Simulation summary

crystal & space group & case & method & result \\
\hline
YCI & C2/m & spin-orbit: if heavy & Eliashberg theory (on r2SCAN's linear response, with PBEsol's spin-orbit correction) & coherence length ξ of the defect-free superconductor from r2SCAN, with any correction for spin-orbit interaction 27 nm; relative width of the superconducting gap distribution on the Fermi surface in r2SCAN, with any spin-orbit coupling correction 23 %; λ × mean-squared phonon energy from r2SCAN (SOC correction included, if any) 1423 meV² \\
trigonal IrTe2 & - & spin-orbit: if heavy & Eliashberg theory (on r2SCAN's linear response, with PBEsol's spin-orbit correction) & coherence length ξ of the defect-free superconductor from r2SCAN, with any correction for spin-orbit interaction 85 nm; relative width of the superconducting gap distribution on the Fermi surface in r2SCAN, with any spin-orbit coupling correction 26 %; λ × mean-squared phonon energy from r2SCAN (SOC correction included, if any) 138 meV² \\
HfNb & Imma & spin-orbit: if heavy & Eliashberg theory (on r2SCAN's linear response, with PBEsol's spin-orbit correction) & coherence length ξ of the defect-free superconductor from r2SCAN, with any correction for spin-orbit interaction 13 nm; relative width of the superconducting gap distribution on the Fermi surface in r2SCAN, with any spin-orbit coupling correction 28 %; λ × mean-squared phonon energy from r2SCAN (SOC correction included, if any) 238 meV² \\
Ge2Te3 & P-31m & spin-orbit: if heavy & Eliashberg theory (on r2SCAN's linear response, with PBEsol's spin-orbit correction) & coherence length ξ of the defect-free superconductor from r2SCAN, with any correction for spin-orbit interaction 197 nm; λ × mean-squared phonon energy from r2SCAN (SOC correction included, if any) 80 meV² \\